formula, symmetry, case, functional, remark, result
neutral B atom interacting with a second neutral B atom in vacuum, -, "lowest electronic state found, head-on collision, by centre-of-mass energy", scalar-relativistic LDA, not checked against measurements, minimum interatomic separation R_min in a collision at 1 eV 1.123 angstrom; minimum interatomic separation R_min in a collision at 3 eV 1.071 angstrom; minimum interatomic separation R_min in a collision at 10 eV 0.936 angstrom; minimum interatomic separation R_min in a collision at 30 eV 0.718 angstrom; minimum interatomic separation R_min in a collision at 100 eV 0.4613 angstrom; minimum interatomic separation R_min in a collision at 300 eV 0.2974 angstrom
the aqueous cleavage of the Ge-Cl bond of Ge(OH)3-Cl by OH⁻, -, "3 further explicit waters, etchant at 1 mol/L, associative path", r²SCAN-D4/SMD//B3LYP-D4, this method missed its lab check, "Gibbs free energy of the reactant complex relative to the separated reactants at 25 °C -30.6 kJ mol⁻¹; Gibbs free energy of the first intermediate (adduct) relative to the separated reactants at 25 °C -3.4 kJ mol⁻¹; Gibbs free energy change from the separated reactants to the second intermediate, an adduct, at 25 °C -1.1 kJ mol⁻¹; Gibbs energy ΔG of the post-reactive complex relative to the reactants at infinite separation (25 °C) -80.8 kJ mol⁻¹"
gaseous SiHF3, -, name: trifluorosilane, ωB97M-V//ωB97X-D3(BJ), -, vertical ionisation energy (VIE) 14.33 eV; adiabatic ionisation energy 12.89 eV
amorphous form of InGaZnO4, -, "O atom (bonded to 1 In, 2 Ga and 1 Zn; 3.23 Å from the defect) at an O vacancy (charge +2; the missing O was bonded to 3 In and 1 Ga; nearest metals Ga at 2.1 Å, In at 2.3 Å, In at 2.4 Å, In at 2.5 Å and Zn at 3.1 Å)", DFT (r2SCAN), "not checked against measurements; a learned potential made the glass; includes a lasting rearrangement of the glass; without the cell's charged background, about 0.2 eV higher per unit of positive charge; with the core hole its sign may differ", initial-state O 1s binding energy relative to the average for oxygen in the defect-free film 0.47 eV; initial-state O 1s core-level shift (CLS) from the same atom's binding energy in the pristine structure -0.01 eV
Ru(0001) (clean surface), -, "(cyclopentadienyl)tris(dimethylamido)hafnium adsorbed on a full inhibitor layer of aniline (bound by aniline → C6H6N* + ½ H2; 1.9 per nm²), 1.57 nm² cell", transition-state theory on rev-vdW-DF2//r²SCAN+rVV10, not checked against measurements; with estimated vibrations, Arrhenius desorption activation energy of the intact molecule at 250 °C 0.83 eV; decadic logarithm of the molecular desorption rate constant in s⁻¹ at 150 °C 9.2; decadic logarithm of the molecular desorption rate constant in s⁻¹ at 250 °C 11.1; decadic logarithm of the molecular desorption rate constant in s⁻¹ at 350 °C 12.4
dissociation of NbI3 into NbI2 and I in the gas phase, -, -, B2GP-PLYP-D3(BJ)//ωB97X-D3(BJ), not checked against measurements, bond dissociation energy at 0 K 3.08 eV
monoclinic HfO2, P21/c, "S on O's site, on the O site with 3 Hf neighbours at a mean 2.08 Å, net spin 1 μB at charge +3 and 0 μB at charge +2", DFT (r2SCAN), "it has rearranged away from the named sites; one charge is never the lowest (negative U); from an extrapolated curve; such barriers missed their lab check, and real ones can be far lower", "Marcus-theory energy barrier to electron capture, initial charge +3 2.46 eV"
second intermediate in the aqueous cleavage of the Ge-O bond of GeF3-OSiH3 (a cluster model of SiGe's oxide) by H2O2 (keeping its O-O bond), -, "3 further explicit waters, etchant at 1 mol/L, associative path; at this point: adduct", B3LYP-D4/C-PCM, -, interatomic distance r(Ge-O) for the bond to the departing group 1.823 angstrom
adsorbed Nb cluster of size n = 6 on W(110), -, lowest heaped or upright form, r²SCAN+rVV10, -, "minimum Nb–Nb distance within the cluster 2.55 angstrom; shortest interatomic distance to W in the surface 2.62 angstrom; total Bader charge of the cluster 1.47 e; ms of the cluster (Hirshfeld, net) 0.0 μB; binding energy of the cluster to the surface, relative to the free cluster in the same frozen geometry (positive if bound) 22.48 eV"
perovskite cell of 4 SrTiO3 units with 3 of its strontium atoms replaced by barium, -, "lowest arrangement found, (001) film at +1% biaxial strain, space group Pmm2, pseudocubic axes a ≤ b", DFT-LDA, "the same calculation in r2SCAN+rVV10 missed its lab check; for one orientation of the dopants; the cell is polar, so this may be a frozen ferroelectric's response; r2SCAN+rVV10 missed a lab check of how strain shifts anatase's soft mode; omits the quantum motion that keeps real SrTiO3 non-polar", "a-axis soft-mode frequency 159 cm-1; b-axis soft-mode frequency 159 cm-1; soft-mode frequency (E ∥ c) 99 cm-1; ratio of the soft-mode dielectric strength to the ionic permittivity along a 0.20; Δε_soft/ε_ion along b 0.20; soft-mode fraction of the ionic dielectric tensor component ε_ion,cc 0.49"
bixbyite indium(III) oxide, -, F_i center, hybrid DFT (HSE06), a lower state may be missing; this method missed its lab check on levels, zero-phonon line energy E_ZPL for capture of an electron by the defect with charge 0 1.75 eV; relaxation energy for electron capture in charge state 0 1.66 eV; average phonon energy for electron capture in charge state 0 43 meV; lower bound on the HR factor for electron capture at charge 0 38.4; classical ΔEb for nonradiative electron capture at charge 0 0.00 eV
vanadium disilicide (0001), P6_222, -, RPBE//rev-vdW-DF2, not checked against measurements, specific surface energy 1.9 J/m^2